Simulation summary

PBEsol+SOC predicts that YMnSb2 (P4/nmm) has a magnetic moment of 0.00 μ_B/atom.
DFT-PBEsol predicts that FeNi<sub>9</sub>Cu<sub>2</sub> (P4/mmm, no. 123) has a magnetic moment of 0.63 μ_B/atom.